DFT results

Si(001)-2×1 surface with a single subsurface Ge atom beneath the reactive site, otherwise clean, reaction SiH2* → SiH* + H* (decomposition of an adsorbed fragment; the group's H moves to a surface Si atom that is bonded to its site) bridging neighbouring atoms of two dimers in one row (Si and Si), 2.36 nm² surface cell
functional: rev-vdW-DF2//r2SCAN+rVV10
remark: not checked against measurements; a state with two lone dangling bonds may have a lower, spin-polarized form
energy of reaction: 0.04 eV

a-Si3N4 with 4.3 NH2/nm² and 4.3 NH/nm², reaction MeSO3H → CH3SO3* + H* (MeSO3H = methanesulfonic acid), 1.16 nm² supercell
functional: HSE06-D3(BJ)//r2SCAN+rVV10
remark: not checked against measurements; its edge-sharing tetrahedra may be unusually reactive; one patch of a glass that a learned potential made; the slab has a lower form
final-state energy with products adsorbed, relative to reactants at infinite separation: -1.98 eV

PF3* dissociation to PF2* + F* at the (110) surface of molybdenum
functional: RPBE//rev-vdW-DF2
remark: not checked against measurements
ΔEr (each adsorbed species calculated separately): -0.94 eV

fluorine-passivated Si(100)-2×1 surface with one fluorine atom on each dimer atom, etch step (*Si)2(*SiF)Si• + Br2(g) → (*Si)2(*SiF)SiBr + Br(g) (the dangling bond taking Br from Br2), 1.18 nm² surface cell
functional: rev-vdW-DF2//r2SCAN+rVV10
remark: not checked against measurements; other bonds change too; without the halogen atom's spin-orbit coupling
reaction energy ΔEr (free reactants → free products): -1.20 eV
reaction energy from separated reactants to adsorbed products: -2.90 eV

amorphous Ta2O5 surface bearing 4.7 OH groups per nm², reaction O-H* + Hf(NMe2)4 → O-Hf(NMe2)3* + HNMe2 (Hf(NMe2)4 = tetrakis(dimethylamido)hafnium) at a full inhibitor layer of (dimethylamino)trimethylsilane (bound by SiMe3(NMe2) + H* → SiC3H9* + C2H7N; 3.9 per nm²), less one molecule per cell,, 1.27 nm² supercell
functional: r2SCAN+rVV10
remark: not checked against measurements; one patch of a glass that a learned potential made; the slab has a lower form
final-state energy with products adsorbed, relative to reactants at infinite separation: -0.94 eV
net reaction energy with reactants and products at infinite separation: -0.92 eV

H2* + O* → OH* + H* on Ru(0001) (11.8 O/nm² precoverage), surface cell area 1.02 nm²
functional: optB88-vdW//rev-vdW-DF2
remark: not checked against measurements; a stray imaginary mode, so a lower structure may lie near
ΔEr (each adsorbed species calculated separately): -0.53 eV

the reaction CHCCHO* → HCO* + CHC* on Co(0001)
functional: optB88-vdW//rev-vdW-DF2
remark: not checked against measurements
ΔEr (each adsorbed species calculated separately): 0.35 eV

methylated amorphous SiO2 with 2.8 Si-CH3/nm² and 1.4 OH/nm² (model of SiOCH), reaction [C2H3O2]* + Hf(NMe2)4 → NMe2* + [C2H3O2]Hf(NMe2)3 (Hf(NMe2)4 = tetrakis(dimethylamido)hafnium) at a full inhibitor layer of acetic acid (bound by AcOH + OH* → C2H3O2* + H2O; 0.7 per nm²), 1.45 nm² supercell
functional: r2SCAN+rVV10
remark: not checked against measurements; one patch of a glass that a learned potential made; the slab may have a lower form
net reaction energy with reactants and products at infinite separation: -0.85 eV

clean Cu(111) surface, reaction MoCp2H2 → MoH2(C5H5)* + C5H5* (MoCp2H2 = bis(cyclopentadienyl)dihydridomolybdenum), 0.88 nm² supercell
functional: r2SCAN+rVV10
remark: not checked against measurements
reaction energy from the separated reactants to the adsorbed products, with the surface annealed: -1.28 eV

reaction AlH(N(CH3)2)2* → Al(N(CH3)2)2* + H* on Al/Co-terminated CoAl(110)
functional: optB88-vdW//rev-vdW-DF2
remark: this method puts whole depositions too far uphill
ΔEr (each adsorbed species calculated separately): 0.07 eV

H atom transfer from adsorbed CH2OH to the Si-terminated (112) surface of tetragonal MoSi2, leaving HCHO*
functional: RPBE//rev-vdW-DF2
remark: not checked against measurements
ΔEr (each adsorbed species calculated separately): -0.43 eV

the reaction CCHCHCCHO* → CHCCHCHC* + O* on Rh(211)
functional: rev-vdW-DF2
remark: not checked against measurements
ΔEr (each adsorbed species calculated separately): -0.32 eV